DFT results

## SnCd$_3$Se$_4$ [I-42m, No. 121], (100) facet, 6.2 Å thick film
DFT-PBEsol results
electron affinity (EA): 4.93 eV

## α-sodium vanadium trioxide [C2/c, No. 15], (110) facet, 13.8 Å thick film
WC results
electron affinity (EA): 3.81 eV

## HfNiAuAl [P-3m1], neutral Au vacancy, 32-atom cell, from the pure elements
r2SCAN+SOC results
formation energy E$_f$: 1.82 eV

## GaIn$_2$Sr$_4$ [R-3m, No. 166], (10-11) facet, 9.5 Å thick film
r2SCAN+D4 results
density of states N(E) averaged over approximately E$_F$ ± 0.2 eV: 1.243 states/eV per atom

## PtFeTa$_4$ [P4/mcc, No. 124], (101) facet, 7.9 Å thick film
DFT-r2SCAN results
mean NN distance: 2.485 angstrom
slab thickness d between the centres of the outermost atoms: 6.438 angstrom
shortest nearest-neighbor distance: 2.306 angstrom

## 1T-TaTe2 [P-3m1], sheet, 4 layers
DFT (LDA) results
density of states N(E) averaged over approximately E$_F$ ± 0.2 eV: 0.622 states/eV per atom

## LaPd2Ga [R-3m], (11-20) surface, 13.1 Å film
SCAN+rVV10 results
density of states N(E) averaged over approximately E$_F$ ± 0.2 eV: 0.561 states/eV per atom

## Cu$_4$Ag$_3$ [I4/mmm, No. 139], Cd incorporated on the Ag sublattice (Cd$_{\mathrm{Ag}}$) (12-fold site), substituted fraction x = 1/15
mBEEF results
density of states N(E) averaged over approximately E$_F$ ± 0.4 eV: 0.276 states/eV per atom

## TiSc$_4$As$_5$, (100) thin film, t$_{film}$ ≈ 8 Å, surface ∥ parent {310}_cubic, outermost Sc → Hf
MS0 results
calculated VBM–CBM gap: 0.00 eV

## wurtzite AlN [P63mc], Se substituting for N, 1 in 24
DFT (LDA) results
remark: doubtful: it includes the strain energy of another functional's geometry
ΔE$_{sub}$: 6.58 eV

## Co$_3$Mo$_2$Si$_4$ [Imm2, No. 44]
SevenNet-l3i5 (machine-learned potential) results
isotropic shear modulus μ (Hill approximation): 42.68 GPa
VRH-averaged elastic modulus E: 118.1 GPa
Poisson's ratio (Hill): 0.383
speed of sound (longitudinal, polycrystalline): 5.914 km/s
aggregate shear-wave velocity V$_S$: 2.573 km/s
Debye temperature from elastic constants: 361.0 K

## GaTa$_5$Si$_2$ [I4/mcm, No. 140]
optB88-vdW results
density of states N(E) averaged over approximately E$_F$ ± 0.4 eV: 0.290 states/eV per atom

## Al$_3$GaBAs$_5$ [Imm2, No. 44]
DFT-HSE06 results
a: 3.863 angstrom
cell parameter along the b axis: 3.864 angstrom
c lattice constant: 28.00 angstrom
crystal density: 4.261 g/cm3
mean NN distance: 2.366 angstrom
shortest nearest-neighbor distance: 2.233 angstrom

## Pb$_4$SrSe$_5$ [Immm, No. 71], (010) facet, 6.1 Å thick film
DFT-r2SCAN results
mean NN distance: 2.843 angstrom
slab thickness d between the centres of the outermost atoms: 3.167 angstrom
shortest nearest-neighbor distance: 2.790 angstrom

## NiY$_6$Sb$_2$ [P-62m, No. 189], neutral Y vacancy (V$_{\mathrm{Y}}$) (11-fold site), 27-atom simulation cell
DFT-PBEsol results
remark: doubtful
total spin magnetic moment of the cell: 0.000 μ_B
spin polarization around the Fermi energy: 0.29 %

## Zr$_2$N$_2$O [C2/m, No. 12], (100) facet, 9.5 Å thick film
DFT (LDA) results
calculated VBM–CBM gap: 1.35 eV

## GeSi$_3$ [Pmm2, No. 25], neutral Ge-on-Si antisite defect (Ge$_{\mathrm{Si}}$) (next to 1 Ge and 3 Si), 32-atom cell, Ge-rich growth conditions
SCAN+rVV10 results
remark: doubtful: it includes the strain energy of another functional's geometry
formation energy E$_f$: 0.03 eV

## Hf2Mn3Ga [P63/mmc], Pb substituting for Ga, 1 in 6
DFT-PBEsol results
density of states N(E) averaged over approximately E$_F$ ± 0.4 eV: 1.051 states/eV per atom

## AlGa$_3$Se$_4$ [P3m1, No. 156], Bi incorporated on the Se sublattice (Bi$_{\mathrm{Se}}$) (site 5 of 8), substituted fraction x = 1/24
PBEsol+D3(BJ) results
remark: doubtful
calculated largest spacing between adjacent energy levels near the Fermi level: 0.316 eV

## cubic niobium-three-tin, Ca incorporated on the Nb sublattice (Ca$_{\mathrm{Nb}}$), substituted fraction x = 1/24
DFT-r2SCAN results
density of states N(E) averaged over approximately E$_F$ ± 0.4 eV: 0.984 states/eV per atom

## Ru$_2$MnW [Fm-3m, No. 225], Mo incorporated on the W sublattice (Mo$_{\mathrm{W}}$), substituted fraction x = 1/8
DFT-PBEsol results
ΔE$_{sub}$: 0.21 eV

## Zn$_4$HgSeTe$_4$ [R3m, No. 160], (11-20) facet, 8.6 Å thick film
DFT-PBEsol results
electron affinity (EA): 3.80 eV

## Al$_5$CuHf [P4/mmm, No. 123], Mn incorporated on the Cu sublattice (Mn$_{\mathrm{Cu}}$), substituted fraction x = 1/4
DFT-HSE06 results
density of states N(E) averaged over approximately E$_F$ ± 0.4 eV: 0.277 states/eV per atom

## Y$_8$C$_3$N [R-3m, No. 166], neutral N-on-C antisite defect (N$_{\mathrm{C}}$), supercell size: 24 atoms, reference: pure elements
DFT-r2SCAN results
formation energy E$_f$: -2.34 eV

## La2NiAu2 [C2/m], (010) surface, 6.0 Å film
PET-OMat-S (machine-learned potential) results
surface energy σ: 0.92 J/m2

## Al$_3$RuTa$_2$ [P6$_3$/mmc, No. 194]
DFT-PBEsol results
V/N: 15.1 Å³/atom

## Ti$_6$Ba$_2$O$_{13}$ [C2/m, No. 12], Lu incorporated on the Ti sublattice (Lu$_{\mathrm{Ti}}$) (site 3 of 3), substituted fraction x = 1/12
DFT-r2SCAN results
density of states N(E) averaged over approximately E$_F$ ± 0.4 eV: 0.306 states/eV per atom

## AlLa$_3$BeS$_7$ [P6$_3$, No. 173], Ge incorporated on the Al sublattice (Ge$_{\mathrm{Al}}$), substituted fraction x = 1/4
r2SCAN+D3(BJ) results
total spin magnetic moment of the cell: 1 μ_B
maximum site-projected spin moment: 0.221 μ_B

## VGeSb, (100) thin film, ~7 Å thick, indexed on the ordered crystal's axes, outermost V replaced by Ta
DFT-HSE06 results
calculated VBM–CBM gap: 0.00 eV

## Cr$_2$ScYO$_8$ [I-4m2, No. 119]
DFT-PBEsol results
density of states N(E) averaged over approximately E$_F$ ± 0.4 eV: 0.412 states/eV per atom
spin polarization around the Fermi energy: 90.62 %
isotropic shear modulus μ (Hill approximation): 49.37 GPa
VRH-averaged elastic modulus E: 132.9 GPa
C$_{11}$: 225.8 GPa
C$_{12}$: 77.18 GPa

## Nb3Pd, (010) film, about 9 Å thick ({110} on the underlying cubic axes), with Cr for the outermost Nb
DFT-PBEsol results
remark: doubtful
magnetization M: 0.41 Bohr magnetons per atom

## PbBrI [Pnma], (001) surface, 10.6 Å film
HSEsol results
calculated VBM–CBM gap: 2.97 eV